DFT results

HSE06 hybrid DFT run on interstitial H in a stack of orthorhombic Hf0.5Zr0.5O2 between TiN(111) electrodes, 8.0 Å from the electrode's outer plane at interface 1, in the orthorhombic Hf0.5Zr0.5O2, 6.3×10¹³ per cm² (remark: one site in one model; run without spin) finished: Bader electrons gained by the electrode from the defect = -0.15, H–Hf bond length, the shortest bond of the H atom = 2.09 Å, net atomic charge of H from Bader analysis = -0.55 e
HSE06 hybrid DFT run on RhGa₃ (P4₂/mnm), r2SCAN structure finished: areal ballistic conductance for transport normal to the (001) plane = 0.156 ×10¹⁵ S/m², areal ballistic conductance for transport normal to the (100) plane = 0.113 ×10¹⁵ S/m², areal ballistic conductance for transport normal to the (110) plane = 0.111 ×10¹⁵ S/m², areal ballistic conductance for transport normal to the (101) plane = 0.134 ×10¹⁵ S/m², areal ballistic conductance for transport normal to the (111) plane = 0.129 ×10¹⁵ S/m²
PBE0-D3(BJ) run on gaseous Pd(CO)3 finished: Pd-C bond distance, center to ligand = 1.966 Å, intrinsic atomic orbital charge on the central Pd = 0.37 e, Bader charge of the central Pd atom = 0.28 e
r2SCAN + spin-orbit coupling + Boltzmann transport with a constant mean free path run on In₄PbBi₃ (I4/mcm), r2SCAN structure (remark: not checked against measurements; without dispersion, so weakly bound layers or chains may lie too far apart) finished: orbital contribution to the transverse MR ratio (3-axis avg., B·λ = 100 T·nm) = 5.6 %, orbital contribution to the transverse MR ratio (3-axis avg., B·λ = 1000 T·nm) = 120 %, orbital contribution to the longitudinal magnetoresistance at Bλ = 100 T nm, averaged over x, y and z = 2.4 %, orbital contribution to the longitudinal magnetoresistance at Bλ = 1000 T nm, averaged over x, y and z = 32 %
r2SCAN ΔSCF on r2SCAN+rVV10 geometries run on bare (111)-oriented platinum surface, C atom (in C10H9Ru; bonded to H, 2 C and Ru; one of 9 alike) of the adsorbed product of the step RuCp2 → C10H9Ru* + H* (RuCp2 dissociates at a C-H bond of a ring), coverage 0.94 per nm² (remark: its lab check passed, but had no case like this; the program warned about the relaxation's electronic state; the product may have lower forms; a charge-transfer final state, so the main line may lie higher) finished: C 1s XPS peak position on a Fermi-referenced binding-energy scale calibrated with one measured line = 284.82 eV
r2SCAN meta-GGA run on rhodium aluminide (RhAl) (Pm-3m), isolated 0.63 nm thick (110) slab, 3 atomic layers, with 8 O atoms/nm² adsorbed in an ordered layer on the top face finished: geometry-optimised interlayer separation (layers 1 and 2 from the top) = 2.160 Å, geometry-optimised interlayer separation (layers 2 and 3 from the top) = 2.061 Å
rev-vdW-DF2//r2SCAN+rVV10 run on OH-terminated a-MoO₃ (4.1 OH/nm²) as a model for molybdenum native oxide, MoCl5 adsorbed on a full inhibitor layer of butanethiol (bound by BuSH + OH* → C4H9S* + H2O; 4.1 per nm²), less one molecule per cell,, 1.46 nm² cell (remark: not checked against measurements; one patch of a glass that a learned potential made) finished: adsorption energy for molecular (undissociated) adsorption, negative if favourable = -0.79 eV
r2SCAN meta-GGA run on Si-doped t-HfO₂ (P42/nmc, 6.25% Si on cation sites), clamped to the polar phase's (111) plane at +3% biaxial strain, in its own lowest orientation, one quasi-random Hf30Si2O64 cell (remark: not checked against measurements; the tetragonal cell is distorted, and is tetragonal only on average) finished: shortest axis of the pseudocubic unit cell = 5.055 Å, second-longest pseudocubic lattice parameter = 5.149 Å, longest pseudocubic axis = 5.235 Å
RPBE ΔSCF on r2SCAN+rVV10 geometries run on H-covered Ru(0001) (θ = 1 ML, fcc sites), N atom (in C8H25N4Ti, which has no bond to the surface; bonded to H, 2 C and Ti) of reacted Ti(NMe2)4 (turned into C8H25N4Ti (with H from the slab, with no bond to the surface)), coverage 0.99 per nm² (remark: its lab check passed, but had no case like this; other products may be lower; the hole is probably overscreened in this small cell; a charge-transfer final state, so the main line may lie higher) finished: N 1s XPS peak position on a Fermi-referenced binding-energy scale calibrated with one measured line = 400.80 eV
r2SCAN meta-GGA run on a-In–Ga–Zn–O with cation ratio In:Ga:Zn = 1:3:6, O atom (bonded to 3 Ga; 3.13 Å from the defect) at an O vacancy (charge 0; the missing O was bonded to 1 Ga and 3 Zn; nearest metals Zn at 1.5 Å, Ga at 1.5 Å, Zn at 2.0 Å, Zn at 2.3 Å and Zn at 3.4 Å) (remark: not checked against measurements; a learned potential made the glass; with the core hole its sign may differ) finished: initial-state ΔBE(O 1s) vs. the O mean in the defect-free film = 0.40 eV, initial-state chemical shift of the O 1s XPS binding energy from the same atom's defect-free value = -0.36 eV
harmonic transition-state theory on RPBE//rev-vdW-DF2 run on SiH₂I(ads) → SiH₂(ads) + I(ads) on Si-terminated C54-phase TiSi₂(111) finished: log10 of the forward rate coefficient in s⁻¹ at 200 °C = 11.9, log10 of the forward rate coefficient in s⁻¹ at 300 °C = 11.9, log10 of the forward rate coefficient in s⁻¹ at 400 °C = 12.0, log₁₀(k_−1/s⁻¹), reverse step, per site with θ = 1 for each reacting adsorbate, T = 300 °C = 10.7
B2GP-PLYP-D3(BJ)//ωB97X-D3(BJ) run on gas-phase dissociation Zn(OH)(hfac) → Zn(OH) + hfac, hfac: hexafluoroacetylacetonato (remark: not checked against measurements) finished: 0 K bond dissociation energy = 4.45 eV
ωB97M-V/SMD//B3LYP-D4 with no outer waters run on ligand substitution reaction [Fe(H₂O)₆]³⁺ + C₃H₄N₂ → [Fe(C₃H₄N₂)(H₂O)₅]³⁺ + H₂O in water, ligand, in any protonation state: pyrazole (remark: this method missed its lab check; the method's mean absolute error on like measurements is 8.1 log units) finished: log10 of the stability constant at 25 °C = 3.2, ΔG°_rxn(25 °C) = -18.2 kJ mol⁻¹
HSE06 hybrid DFT run on β-gallium oxide (C2/m), diffusion of the N(O)-V(O) complex, path: the lowest for long-range travel along one line, charge +1 (remark: a rival form or path lies close; not checked against measurements) finished: lowest principal component of the activation elastic dipole tensor, transition state minus the orientation average of the ground state (positive if the crystal expands) = -4.7 eV, middle principal value of the elastic dipole difference between the transition state and the orientational average of the ground state, positive for expansion = -0.5 eV, ΔP_max, largest principal elastic dipole of the transition state after subtracting the orientation-averaged ground-state dipole (positive for dilatation of the crystal) = 3.9 eV
PBEsol + non-self-consistent spin-orbit coupling on rescaled r2SCAN geometries run on ruthenium monosilicide (RuSi) (Pm-3m), isolated 0.44 nm thick (100) slab, 3 atomic layers, both faces Si-terminated, 300 K, current along [011] (remark: not checked against measurements) finished: ballistic electrical conductance per unit transverse length = 5.00 G₀/nm, G_ballistic/A = 0.887 ×10¹⁵ S/m², ballistic conductance per area normalized to the bulk value = 2.06, conductivity relative to bulk at the same constant relaxation time = 1.27
scalar-relativistic r2SCAN run on Ar–Re pair (neutral atoms, isolated), lowest electronic state found finished: highest occupied molecular orbital energy at a separation of 1.3 Å = -4.73 eV, highest occupied molecular orbital energy at a separation of 1.4 Å = -4.31 eV, highest occupied molecular orbital energy at a separation of 1.5 Å = -3.90 eV, highest occupied molecular orbital energy at a separation of 1.6 Å = -3.61 eV, highest occupied molecular orbital energy at a separation of 1.8 Å = -3.27 eV, highest occupied molecular orbital energy at a separation of 2 Å = -4.07 eV